Calculated properties

excess boron atom in a-Ti₃₅Si₂₂N₄₃, in one cell, at the most stable site, with nearby atoms Si 1.96, Si 1.99, Si 2.01, Si 2.28, Ti 2.45, Ti 2.73, Ti 2.78 Å away; DFT (r2SCAN) (remark: a learned potential made the glass); Bader charge on B -2.04 e; approximate partial volume of B 2.0 Å³; maximum atomic displacement in the host (occurring for Ti) 1.01 Å
GaN [P63mc], cleavage through a sheet of B on Ga sites in the (10-10) plane, wurtzite structure, 1.51 B per nm² or 1 per 4 primitive cells of the plane, neutral cell, cut between atomic planes 1.84 Å apart, with Ga and N outermost on both sides, with B in the crystal before cleaving; DFT (r2SCAN); Bader charge on B 2.18 e; shortest boron-nitrogen distance 1.65 Å; expansion perpendicular to the sheet -0.11 Å
diamond-cubic Ge [Fd-3m], B on Ge's site next to Bi on Ge's site, at the measured lattice, charge 0, atom: B with 3 Ge at 2.13 Å and 1 Bi at 2.41 Å, part of the defect; DFT (r2SCAN); net Bader charge on B in the ground state -0.31 e
B atom inserted into amorphous W₅₀Si₂₀N₃₀, inserted into the largest voids, then relaxed, average over sites; DFT (r2SCAN) (remark: a learned potential made the glass); electrons lost by B at the lowest-barrier hop's transition state (Bader analysis) -0.37 e; volume enclosed by the zero-flux surfaces around B at the lowest-barrier hop's saddle point 9.3 Å³; local moment on the B atom at the top of the lowest migration barrier 0 Bohr magnetons; d_min(B–X), X = any atom, at the lowest-energy-barrier saddle point 1.79 Å